Simulation summary

ScTaO4 (P-4m2, no. 115) | LDA (VWN) (remark: doubtful) | electron effective mass 0.62 electron masses
SnF2Br2 (Cmmm), +2.4% biaxial strain in the (010) plane, other dimensions held | DFT-LDA | electron effective mass 0.42 electron masses
SnSi5C6 (Cm, no. 8), biaxially strained by -3.6% in the (001) plane | r²SCAN | electron effective mass 0.36 electron masses
CaTi2GeO6 (Fm-3m, no. 225) | GGA-PBEsol | electron effective mass 0.56 electron masses
Cd5Zn2SSe6 (R3m), +4.5% biaxial strain in the (10-10) plane | GGA-PBE | electron effective mass 0.07 electron masses
Mg4TeSe3 (R3m, no. 160) | DFT-LDA | electron effective mass 0.17 electron masses
Ba2SrHf3O9 (P4/mmm, no. 123) | PBE+U | electron effective mass 0.49 electron masses
KCaZrTaO6 (F-43m, no. 216) | r²SCAN | electron effective mass 0.49 electron masses
sphalerite (ZnS), +1.6% uniaxial strain parallel to [001] | GGA-PBEsol | electron effective mass 0.17 electron masses; vs observed: unstrained ZnS (cubic, F-43m): electron mass 0.34 m_e
BaSr2Zr3O9 (P4/mmm) | r²SCAN | electron effective mass 0.52 electron masses
BaSrF2Cl2 (R-3m, no. 166) | vdW-DF-C09 | electron effective mass 0.89 electron masses
Sr2HfZrO6 (P2_1/c, no. 14) | GGA-PBEsol | electron effective mass 0.67 electron masses
Cu2ScGaO4 (P-3m1, no. 164) | mBJ | electron effective mass 0.57 electron masses
Sn2GeSiO8 (Pmmm, no. 47), biaxially strained by +2% in the (100) plane | GGA-PBE | electron effective mass 0.19 electron masses
MgZn2S2Te (Imm2, no. 44) | GGA-PBEsol | electron effective mass 0.15 electron masses
Ge4SSe2Te (Pm, no. 6), +2% (001) biaxial strain, out-of-plane dimension fixed | DFT-LDA | electron effective mass 0.23 electron masses